| compound | symmetry | functional | density of states within about 0.2 eV of the Fermi energy [states/eV per atom] |
|---|---|---|---|
| ScPtF₆ | P1̄ | r2SCAN meta-GGA | 0.532 |
| HfWGa | Imma | DFT-LDA | 0.660 |